Task: estimate the r2SCAN meta-GGA result for Ti(SeO3)2 (P21/c, monoclinic).
Answer: crystal density 3.47 g cm⁻³, energy relative to the most stable decomposition products -54 meV atom⁻¹ and cohesive energy Ec 4.59 eV/atom

Task: estimate the r2SCAN+U result for Sr3Mo2O7 (C2/c, monoclinic).
Answer: magnetic moment 0.00 Bohr magnetons per atom

Q: What does Meep, on r2SCAN+rVV10 with the gap of HSE06 give for Mg2Ge3O8 (P4332, cubic)?
A: The flat-lens zone efficiency at λ = 633 nm is 15.5 %.

Q: What does PBEsol+U+V (U and V by linear response) give for V3MoO6 (R3) (element: V)?
A: The energy gap at the PBEsol+U+V level is 2.89 eV.

Task: estimate the r2SCAN+rVV10 result for CaCdF4 (I41/amd, tetragonal).
Answer: shear modulus G 40 GPa and Young modulus 106 GPa

Q: What does DFT (PBEsol) give for Mn2Ga2Ge (C2/m)?
A: The maximum current spin polarization in any direction (electron–phonon scattering only) is 0.00 %, the magnitude of the mean phonon-limited current spin polarization is 0.00 % and the intrinsic (phonon-limited) resistivity along the easy transport direction at room temperature is 33.35 μΩ·cm.

Q: What does r2SCAN meta-GGA give for Nb5Si2As (I4/mcm, tetragonal)?
A: The line resistivity at 8 nm linewidth and 300 K (square cross-section, r2SCAN with any spin-orbit coupling correction) is 33.9 μΩ·cm, the Drude relaxation time at room temperature is 8.7 fs, the ρph(77 K) from Ziman's formula (r2SCAN, with any SOC correction) is 3.35 μΩ·cm, the plasma energy ħω_p (r2SCAN) is 4.59 eV, the r2SCAN phonon-limited temperature coefficient of resistivity α at room temperature with any correction for spin-orbit coupling is 0.378 % per K and the ρ_max/ρ_min over directions (r2SCAN, SOC-corrected where applicable) is 1.22.

Q: What does r2SCAN meta-GGA give for TbMn4Si2 (Cmmm, orthorhombic) (remark: 4f moments left out)?
A: The magnetic moment is 0.00 Bohr magnetons per atom.

Q: What does r2SCAN with the gap of HSE06, with independent particles give for ordered ZnSnSb1.5As0.5 (C2, monoclinic) (gap: HSE06, wavelength: 365, period: 100, width: 30, height: 220)?
A: The Re(ñ) of the film at 365 nm is 3.78 and the optical constant k of the film at 365 nm is 2.07.

Task: estimate the linear response in PBEsol result for MoNiB2 (Pnma, orthorhombic).
Answer: dimensionless e-ph coupling constant 0.26

Task: estimate the HSE06 with spin-orbit coupling where it matters, over all directions result for ZnWN2 (P63/mmc, hexagonal).
Answer: me* 0.46 mₑ

Task: estimate the Meep, on r2SCAN result for Ho4PtCu3 (Im-3m, cubic).
Answer: extinction ratio of the wire-grid polariser at a wavelength of 248 nm 33.4 dB and transmittance of the wire-grid polariser at a wavelength of 248 nm 44 %

Q: What does Meep, on r2SCAN+U with the gap of HSE06 give for inverse spinel NiFe2O4 (Imma, orthorhombic)?
A: The extinction ratio of the wire-grid polariser at a wavelength of 248 nm is 30.1 dB and the transmittance of the wire-grid polariser at a wavelength of 248 nm is 46 %.

Task: estimate the Boltzmann equation in r2SCAN result for ordered Ga0.5Al0.5N (P3m1, trigonal).
Answer: relative coherence contribution to the lattice thermal conductivity at room temperature (BTE, r2SCAN) 0.03 %, highest-to-lowest directional ratio of lattice thermal conductivity κl at room temperature obtained by solving the BTE with r2SCAN force constants 1.60, lowest directional κL at room temperature (r2SCAN, phonon BTE) 133.08 W/(m K), average phonon linewidth-to-frequency ratio at room temperature from the Boltzmann transport equation with r2SCAN 0.31 % and isotropic average of the lattice thermal conductivity tensor at room temperature (Boltzmann transport, r2SCAN meta-GGA) 186.59 W/(m K)

Q: What does HSE06 hybrid DFT give for KLa2NbO6 (P21/c)?
A: The calculated direct gap Eg^dir is 5.27 eV, the calculated band-gap energy (incl. SOC) is 5.25 eV, the crystal density is 5.32 g cm⁻³ and the energy relative to the most stable decomposition products is 84 meV atom⁻¹.

Task: estimate the r2SCAN meta-GGA result for ordered Sc2Te0.5S2.5 (C2/m, monoclinic).
Answer: crystal density 3.31 g cm⁻³, energy relative to the most stable decomposition products 145 meV atom⁻¹ and cohesive energy Ec 5.24 eV/atom

Task: estimate the r2SCAN meta-GGA result for Zr6CuBi2 (P-62m, hexagonal).
Answer: magnetic moment 0.00 Bohr magnetons per atom

Q: What does r2SCAN, with independent particles give for VAl2 (I41/amd) (gap: HSE06)?
A: The film thickness required to reach an optical density of 3 at 193 nm is 34 nm, the Re(ñ) of the film at 193 nm is 1.75 and the optical constant k of the film at 193 nm is 3.12.

Task: estimate the r2SCAN meta-GGA result for Ba3SiO (Pnma).
Answer: crystal density 4.90 g cm⁻³, energy relative to the most stable decomposition products -28 meV atom⁻¹ and cohesive energy Ec 4.13 eV/atom

Q: What does r2SCAN meta-GGA give for CrMnB2 (Amm2, orthorhombic)?
A: The shear modulus G is 214 GPa and the Young modulus is 504 GPa.

Q: What does r2SCAN+rVV10 give for the (310) surface of CaO (Pm-3m) (remark: perhaps lowered by a distortion)?
A: The specific surface energy is 0.92 J/m^2.
When CaO (Fm-3m) is measured, the mean surface energy is 1.31 J/m² (298 K, surface enthalpy).

Task: estimate the r2SCAN meta-GGA result for Bi2MgSnO6 (P21/c, monoclinic).
Answer: ΔEf -1.77 eV/atom

Q: What does r2SCAN meta-GGA give for CuZn2InS4 (Pmn21) (remark: without LO-TO splitting)?
A: The highest-frequency Γ mode without LO–TO splitting is 340 cm⁻¹.

Task: estimate the r2SCAN meta-GGA result for a (100)-oriented surface of A15 Cr3Si.
Answer: electron work function 4.12 eV
As measured, Cr3Si (phase not stated) has a work function of 3.23 eV (1400 K, thermionic emission).

Task: estimate the G0W0 from r2SCAN (with r2SCAN's spin-orbit coupling added) result for Tl3GeTe3 (P-1, triclinic).
Answer: calculated offset of the smallest direct gap above the band gap in G0W0 with SOC 0.04 eV

Q: What does r2SCAN meta-GGA give for Sn2Te5 (C2/m, monoclinic) (remark: with spin-orbit coupling)?
A: The energy relative to the most stable decomposition products is 63 meV atom⁻¹.

Task: estimate the Boltzmann equation in r2SCAN result for Li6Y(BO3)3 (P21/c, monoclinic).
Answer: relative coherence contribution to the lattice thermal conductivity at room temperature (BTE, r2SCAN) 39.74 %, lowest directional κL at room temperature (r2SCAN, phonon BTE) 1.57 W/(m K) and average phonon linewidth-to-frequency ratio at room temperature from the Boltzmann transport equation with r2SCAN 5.15 %

Task: estimate the r2SCAN meta-GGA result for Sr3GaGe3 (Imm2, orthorhombic).
Answer: width of the hyperbolic energy window 0.44 eV, C*ab 8, lightness L* 68, CIELAB red–green component -1, CIELAB b* -8 and lowest plasma energy Ep over electric-field directions 1.35 eV

Task: estimate the HSE06 hybrid DFT result for Ca6TeS5 (C2/m).
Answer: HSE06 BTE lattice thermal conductivity κL in the best-conducting direction at room temperature 5.08 W/(m K)

Q: What does r2SCAN meta-GGA give for a (110)-oriented surface of CaCu2O4 (I41/a, tetragonal)?
A: The specific surface energy is 1.49 J/m^2.

Q: What does r2SCAN meta-GGA give for Ti5Ge3 (P63/mcm, hexagonal)?
A: The bulk modulus is 139 GPa.

Task: estimate the HSE06 hybrid DFT result for Ba2Cu7(AsO4)6 (P-1, triclinic) (remark: without scattering by spins).
Answer: κph(300 K) along a from HSE06 Boltzmann transport calculations 2.08 W/(m K), lattice thermal conductivity along the b axis at room temperature from the Boltzmann transport equation with HSE06 1.43 W/(m K), c-axis lattice thermal conductivity at room temperature from the Boltzmann transport equation with HSE06 1.79 W/(m K), isotopically pure mean κL at room temperature (HSE06, BTE) 1.77 W/(m K) and HSE06 BTE lattice thermal conductivity κL in the best-conducting direction at room temperature 2.11 W/(m K)